{"compound": "isolated neutral H–Cl diatomic system", "system": "lowest-energy state found, classical scattering from the repulsive branch, as a function of c.m. collision energy", "method": "scalar-relativistic CCSD(T)", "remark": "not checked against measurements", "momentum-transfer cross section at 100 eV [Å²]": 0.731, "momentum-transfer cross section at 300 eV [Å²]": 0.298, "momentum-transfer cross section at 1000 eV [Å²]": 0.0834, "momentum-transfer cross section at 3000 eV [Å²]": 0.0216}
{"compound": "isolated neutral F–Mg diatomic system", "system": "lowest-energy state found, classical scattering from the repulsive branch, as a function of c.m. collision energy", "method": "scalar-relativistic r²SCAN", "remark": "not checked against measurements", "momentum-transfer cross section at 100 eV [Å²]": 2.10, "momentum-transfer cross section at 300 eV [Å²]": 1.02, "momentum-transfer cross section at 1000 eV [Å²]": 0.431, "momentum-transfer cross section at 3000 eV [Å²]": 0.169}
{"compound": "isolated neutral He–Xe diatomic system", "system": "lowest-energy state found, classical scattering from the repulsive branch, as a function of c.m. collision energy", "method": "scalar-relativistic Hartree-Fock", "remark": "the same calculation in r2SCAN missed its lab check on noble gases' repulsion below 80 eV", "momentum-transfer cross section at 100 eV [Å²]": 2.08, "momentum-transfer cross section at 300 eV [Å²]": 1.01, "momentum-transfer cross section at 1000 eV [Å²]": 0.390, "momentum-transfer cross section at 3000 eV [Å²]": 0.144}
{"compound": "isolated neutral Fe–Tl diatomic system", "system": "lowest-energy state found, classical scattering from the repulsive branch, as a function of c.m. collision energy", "method": "scalar-relativistic CCSD(T)", "remark": "not checked against measurements; less sure, as one determinant describes the pair poorly", "momentum-transfer cross section at 100 eV [Å²]": 4.79, "momentum-transfer cross section at 300 eV [Å²]": 2.97}
{"compound": "an isolated pair of neutral Cr and Tc atoms", "system": "lowest electronic state found, classical scattering by the repulsive part of the potential, by centre-of-mass energy", "method": "scalar-relativistic r²SCAN", "remark": "not checked against measurements", "momentum-transfer cross section at 100 eV [Å²]": 3.52, "momentum-transfer cross section at 300 eV [Å²]": 2.32, "momentum-transfer cross section at 1000 eV [Å²]": 1.34, "momentum-transfer cross section at 3000 eV [Å²]": 0.700}
{"compound": "isolated neutral O–Zn diatomic system", "system": "lowest-energy state found, classical scattering from the repulsive branch, as a function of c.m. collision energy", "method": "scalar-relativistic r²SCAN", "remark": "not checked against measurements", "momentum-transfer cross section at 100 eV [Å²]": 2.23, "momentum-transfer cross section at 300 eV [Å²]": 1.27, "momentum-transfer cross section at 1000 eV [Å²]": 0.617, "momentum-transfer cross section at 3000 eV [Å²]": 0.279}
{"compound": "an isolated pair of neutral Sb and La atoms", "system": "lowest electronic state found, classical scattering by the repulsive part of the potential, by centre-of-mass energy", "method": "scalar-relativistic MP2", "remark": "not checked against measurements; less sure, as one determinant describes the pair poorly", "momentum-transfer cross section at 1000 eV [Å²]": 2.15, "momentum-transfer cross section at 3000 eV [Å²]": 1.14}
{"compound": "isolated neutral B–I diatomic system", "system": "lowest-energy state found, classical scattering from the repulsive branch, as a function of c.m. collision energy", "method": "scalar-relativistic r²SCAN", "remark": "not checked against measurements", "momentum-transfer cross section at 100 eV [Å²]": 2.95, "momentum-transfer cross section at 300 eV [Å²]": 1.59, "momentum-transfer cross section at 1000 eV [Å²]": 0.724, "momentum-transfer cross section at 3000 eV [Å²]": 0.302}
{"compound": "isolated neutral Zn–Cd diatomic system", "system": "lowest-energy state found, classical scattering from the repulsive branch, as a function of c.m. collision energy", "method": "scalar-relativistic LDA", "remark": "not checked against measurements", "momentum-transfer cross section at 100 eV [Å²]": 4.41, "momentum-transfer cross section at 300 eV [Å²]": 2.80, "momentum-transfer cross section at 1000 eV [Å²]": 1.51, "momentum-transfer cross section at 3000 eV [Å²]": 0.806}
{"compound": "an isolated pair of neutral H and Sn atoms", "system": "lowest electronic state found, classical scattering by the repulsive part of the potential, by centre-of-mass energy", "method": "scalar-relativistic LDA", "remark": "not checked against measurements", "momentum-transfer cross section at 100 eV [Å²]": 1.14, "momentum-transfer cross section at 300 eV [Å²]": 0.538, "momentum-transfer cross section at 1000 eV [Å²]": 0.199, "momentum-transfer cross section at 3000 eV [Å²]": 0.0640}
{"compound": "isolated neutral N–Kr diatomic system", "system": "lowest-energy state found, classical scattering from the repulsive branch, as a function of c.m. collision energy", "method": "scalar-relativistic r²SCAN", "remark": "not checked against measurements", "momentum-transfer cross section at 100 eV [Å²]": 2.60, "momentum-transfer cross section at 300 eV [Å²]": 1.51, "momentum-transfer cross section at 1000 eV [Å²]": 0.688, "momentum-transfer cross section at 3000 eV [Å²]": 0.300}
{"compound": "isolated neutral Al–Ag diatomic system", "system": "lowest-energy state found, classical scattering from the repulsive branch, as a function of c.m. collision energy", "method": "scalar-relativistic MP2", "remark": "not checked against measurements", "momentum-transfer cross section at 100 eV [Å²]": 3.66, "momentum-transfer cross section at 300 eV [Å²]": 2.25, "momentum-transfer cross section at 1000 eV [Å²]": 1.12, "momentum-transfer cross section at 3000 eV [Å²]": 0.536}
{"compound": "an isolated pair of neutral Cl and Rh atoms", "system": "lowest electronic state found, classical scattering by the repulsive part of the potential, by centre-of-mass energy", "method": "scalar-relativistic LDA", "remark": "not checked against measurements", "momentum-transfer cross section at 100 eV [Å²]": 3.64, "momentum-transfer cross section at 300 eV [Å²]": 2.33, "momentum-transfer cross section at 1000 eV [Å²]": 1.24, "momentum-transfer cross section at 3000 eV [Å²]": 0.607}
{"compound": "an isolated pair of neutral N and Os atoms", "system": "lowest electronic state found, classical scattering by the repulsive part of the potential, by centre-of-mass energy", "method": "scalar-relativistic LDA", "remark": "not checked against measurements", "momentum-transfer cross section at 100 eV [Å²]": 2.57, "momentum-transfer cross section at 300 eV [Å²]": 1.65, "momentum-transfer cross section at 1000 eV [Å²]": 0.868, "momentum-transfer cross section at 3000 eV [Å²]": 0.417}
{"compound": "an isolated pair of neutral Al and Au atoms", "system": "lowest electronic state found, classical scattering by the repulsive part of the potential, by centre-of-mass energy", "method": "scalar-relativistic Hartree-Fock", "remark": "not checked against measurements", "momentum-transfer cross section at 100 eV [Å²]": 4.01, "momentum-transfer cross section at 300 eV [Å²]": 2.48, "momentum-transfer cross section at 1000 eV [Å²]": 1.28, "momentum-transfer cross section at 3000 eV [Å²]": 0.645}
{"compound": "isolated neutral Ti–Os diatomic system", "system": "lowest-energy state found, classical scattering from the repulsive branch, as a function of c.m. collision energy", "method": "scalar-relativistic CCSD(T)", "remark": "not checked against measurements", "momentum-transfer cross section at 100 eV [Å²]": 3.89, "momentum-transfer cross section at 300 eV [Å²]": 2.60, "momentum-transfer cross section at 1000 eV [Å²]": 1.51, "momentum-transfer cross section at 3000 eV [Å²]": 0.815}
{"compound": "isolated neutral Ne–Ca diatomic system", "system": "lowest-energy state found, classical scattering from the repulsive branch, as a function of c.m. collision energy", "method": "scalar-relativistic PBE0", "remark": "not checked against measurements", "momentum-transfer cross section at 100 eV [Å²]": 2.61, "momentum-transfer cross section at 300 eV [Å²]": 1.38, "momentum-transfer cross section at 1000 eV [Å²]": 0.651, "momentum-transfer cross section at 3000 eV [Å²]": 0.265}
{"compound": "isolated neutral Tc–Ru diatomic system", "system": "lowest-energy state found, classical scattering from the repulsive branch, as a function of c.m. collision energy", "method": "scalar-relativistic CCSD(T)", "remark": "not checked against measurements; less sure, as one determinant describes the pair poorly", "momentum-transfer cross section at 100 eV [Å²]": 4.39, "momentum-transfer cross section at 300 eV [Å²]": 2.99, "momentum-transfer cross section at 1000 eV [Å²]": 1.78, "momentum-transfer cross section at 3000 eV [Å²]": 0.956}
{"compound": "an isolated pair of neutral P and Rh atoms", "system": "lowest electronic state found, classical scattering by the repulsive part of the potential, by centre-of-mass energy", "method": "scalar-relativistic ωB97M-V", "remark": "not checked against measurements", "momentum-transfer cross section at 100 eV [Å²]": 3.59, "momentum-transfer cross section at 300 eV [Å²]": 2.29, "momentum-transfer cross section at 1000 eV [Å²]": 1.17, "momentum-transfer cross section at 3000 eV [Å²]": 0.568}
{"compound": "isolated neutral He–Sr diatomic system", "system": "lowest-energy state found, classical scattering from the repulsive branch, as a function of c.m. collision energy", "method": "scalar-relativistic MP2", "remark": "not checked against measurements", "momentum-transfer cross section at 100 eV [Å²]": 1.71, "momentum-transfer cross section at 300 eV [Å²]": 0.811, "momentum-transfer cross section at 1000 eV [Å²]": 0.299, "momentum-transfer cross section at 3000 eV [Å²]": 0.103}
{"compound": "isolated neutral Ru–La diatomic system", "system": "lowest-energy state found, classical scattering from the repulsive branch, as a function of c.m. collision energy", "method": "scalar-relativistic LDA", "remark": "not checked against measurements", "momentum-transfer cross section at 100 eV [Å²]": 4.85, "momentum-transfer cross section at 300 eV [Å²]": 3.36, "momentum-transfer cross section at 1000 eV [Å²]": 1.96, "momentum-transfer cross section at 3000 eV [Å²]": 1.07}
{"compound": "an isolated pair of neutral F and Xe atoms", "system": "lowest electronic state found, classical scattering by the repulsive part of the potential, by centre-of-mass energy", "method": "scalar-relativistic MP2", "remark": "not checked against measurements", "momentum-transfer cross section at 100 eV [Å²]": 3.31, "momentum-transfer cross section at 300 eV [Å²]": 2.04, "momentum-transfer cross section at 1000 eV [Å²]": 0.993, "momentum-transfer cross section at 3000 eV [Å²]": 0.461}
{"compound": "an isolated pair of neutral Ne and Kr atoms", "system": "lowest electronic state found, classical scattering by the repulsive part of the potential, by centre-of-mass energy", "method": "scalar-relativistic MP2", "remark": "the same calculation in r2SCAN missed its lab check on noble gases' repulsion below 80 eV", "momentum-transfer cross section at 100 eV [Å²]": 3.06, "momentum-transfer cross section at 300 eV [Å²]": 1.75, "momentum-transfer cross section at 1000 eV [Å²]": 0.851, "momentum-transfer cross section at 3000 eV [Å²]": 0.382}
{"compound": "isolated neutral Zn–Mo diatomic system", "system": "lowest-energy state found, classical scattering from the repulsive branch, as a function of c.m. collision energy", "method": "scalar-relativistic PBE0", "remark": "not checked against measurements", "momentum-transfer cross section at 100 eV [Å²]": 4.14, "momentum-transfer cross section at 300 eV [Å²]": 2.55, "momentum-transfer cross section at 1000 eV [Å²]": 1.41, "momentum-transfer cross section at 3000 eV [Å²]": 0.762}
{"compound": "isolated neutral Zn–Cs diatomic system", "system": "lowest-energy state found, classical scattering from the repulsive branch, as a function of c.m. collision energy", "method": "scalar-relativistic ωB97M-V", "remark": "not checked against measurements", "momentum-transfer cross section at 100 eV [Å²]": 4.70, "momentum-transfer cross section at 300 eV [Å²]": 2.92, "momentum-transfer cross section at 1000 eV [Å²]": 1.64, "momentum-transfer cross section at 3000 eV [Å²]": 0.860}
{"compound": "isolated neutral Ar–Cr diatomic system", "system": "lowest-energy state found, classical scattering from the repulsive branch, as a function of c.m. collision energy", "method": "scalar-relativistic PBE0", "remark": "not checked against measurements", "momentum-transfer cross section at 100 eV [Å²]": 3.30, "momentum-transfer cross section at 300 eV [Å²]": 1.89, "momentum-transfer cross section at 1000 eV [Å²]": 0.942, "momentum-transfer cross section at 3000 eV [Å²]": 0.435}
{"compound": "isolated neutral O–Cs diatomic system", "system": "lowest-energy state found, classical scattering from the repulsive branch, as a function of c.m. collision energy", "method": "scalar-relativistic r²SCAN", "remark": "not checked against measurements", "momentum-transfer cross section at 100 eV [Å²]": 3.17, "momentum-transfer cross section at 300 eV [Å²]": 1.93, "momentum-transfer cross section at 1000 eV [Å²]": 0.934, "momentum-transfer cross section at 3000 eV [Å²]": 0.428}
{"compound": "isolated neutral Co–Tc diatomic system", "system": "lowest-energy state found, classical scattering from the repulsive branch, as a function of c.m. collision energy", "method": "scalar-relativistic CCSD(T)", "remark": "not checked against measurements; less sure, as one determinant describes the pair poorly", "momentum-transfer cross section at 100 eV [Å²]": 3.62, "momentum-transfer cross section at 300 eV [Å²]": 2.36, "momentum-transfer cross section at 1000 eV [Å²]": 1.36, "momentum-transfer cross section at 3000 eV [Å²]": 0.734}
{"compound": "isolated neutral Ba–Ir diatomic system", "system": "lowest-energy state found, classical scattering from the repulsive branch, as a function of c.m. collision energy", "method": "scalar-relativistic LDA", "remark": "not checked against measurements", "momentum-transfer cross section at 100 eV [Å²]": 5.45, "momentum-transfer cross section at 300 eV [Å²]": 3.75, "momentum-transfer cross section at 1000 eV [Å²]": 2.23, "momentum-transfer cross section at 3000 eV [Å²]": 1.26}
{"compound": "isolated neutral Hg–Pb diatomic system", "system": "lowest-energy state found, classical scattering from the repulsive branch, as a function of c.m. collision energy", "method": "scalar-relativistic r²SCAN", "remark": "not checked against measurements", "momentum-transfer cross section at 100 eV [Å²]": 6.31, "momentum-transfer cross section at 300 eV [Å²]": 4.22, "momentum-transfer cross section at 1000 eV [Å²]": 2.48, "momentum-transfer cross section at 3000 eV [Å²]": 1.43}
{"compound": "isolated neutral B–P diatomic system", "system": "lowest-energy state found, classical scattering from the repulsive branch, as a function of c.m. collision energy", "method": "scalar-relativistic LDA", "remark": "not checked against measurements", "momentum-transfer cross section at 100 eV [Å²]": 1.74, "momentum-transfer cross section at 300 eV [Å²]": 0.850, "momentum-transfer cross section at 1000 eV [Å²]": 0.346, "momentum-transfer cross section at 3000 eV [Å²]": 0.121}
{"compound": "system of two uncharged Rb atoms in free space", "system": "lowest-energy state found, classical scattering from the repulsive branch, as a function of c.m. collision energy", "method": "scalar-relativistic ωB97M-V", "remark": "not checked against measurements", "momentum-transfer cross section at 100 eV [Å²]": 5.41, "momentum-transfer cross section at 300 eV [Å²]": 3.10, "momentum-transfer cross section at 1000 eV [Å²]": 1.55, "momentum-transfer cross section at 3000 eV [Å²]": 0.814}